Relaxed structures from a DFT study of the reaction Rh(CH2CHCH2)(CO)2* → Rh(CH2CHCH2)(CO)* + CO* on Al/Rh-terminated RhAl(110) precovered with 2.0 CH2CHCH2 per nm²

They can include metastable forms and reference structures, such as a clean host or a free molecule. Learned potentials proposed many of the starting structures, and made any amorphous part.

A slab (Al32C6H10Rh32), relaxed in rev-vdW-DF2 with the first 32 atoms held:
80
Lattice="10.3569 0 0 -3.4523 9.7646 0 0 0 25" pbc="T T F"
Rh 0.863 1.221 6
Al 3.452 1.221 6
Rh 6.042 1.221 6
Al 8.631 1.221 6
Al 0 3.662 6
Rh 2.589 3.662 6
Al 5.178 3.662 6
Rh 7.768 3.662 6
Rh -0.863 6.103 6
Al 1.726 6.103 6
Rh 4.315 6.103 6
Al 6.905 6.103 6
Al -1.726 8.544 6
Rh 0.863 8.544 6
Al 3.452 8.544 6
Rh 6.042 8.544 6
Al 0 0 8.114
Rh 2.589 0 8.114
Al 5.178 0 8.114
Rh 7.768 0 8.114
Rh -0.863 2.441 8.114
Al 1.726 2.441 8.114
Rh 4.315 2.441 8.114
Al 6.905 2.441 8.114
Al -1.726 4.882 8.114
Rh 0.863 4.882 8.114
Al 3.452 4.882 8.114
Rh 6.042 4.882 8.114
Rh -2.589 7.324 8.114
Al 0 7.324 8.114
Rh 2.589 7.324 8.114
Al 5.179 7.324 8.114
Rh 0.864 1.222 10.178
Rh 6.013 1.238 10.2
Al 8.639 1.214 10.248
Rh 2.585 3.654 10.212
Rh 7.748 3.682 10.19
Rh -0.841 6.079 10.2
Rh 4.319 6.111 10.187
Al -1.735 8.546 10.247
Rh 0.884 8.533 10.181
Rh 6.042 8.541 10.181
Al 3.45 1.21 10.268
Al -0.006 3.653 10.27
Al 5.183 3.659 10.271
Al 1.72 6.104 10.269
Al 6.909 6.112 10.267
Al 3.461 8.553 10.26
Al 3.463 4.885 12.244
Rh -0.859 2.434 12.26
Al 6.966 2.39 12.338
Rh 7.764 7.317 12.262
Al -0.054 7.367 12.333
Rh -0.867 9.759 12.253
Rh 4.32 9.751 12.259
Al 1.711 2.407 12.383
Rh 4.318 2.438 12.428
Rh 0.881 4.882 12.424
Rh 6.01 4.851 12.387
Al 8.622 4.879 12.407
Rh 2.577 7.293 12.367
Al 5.19 7.325 12.416
Al 1.734 9.735 12.389
Al 6.902 9.755 12.464
C 5.379 3.074 14.501
C 5.682 4.499 14.527
C 1.889 5.591 14.506
C 2.252 7 14.51
C 4.103 2.468 14.632
C 0.58 5.058 14.618
H 6.243 2.409 14.656
H 2.715 4.895 14.701
H 4.874 5.129 14.919
H -0.226 5.749 14.888
H 1.456 7.662 14.874
H 4.058 1.436 14.984
H 3.266 3.079 14.981
H 0.462 4.049 15.017
H 6.634 4.742 15.009
H 3.205 7.217 15.003
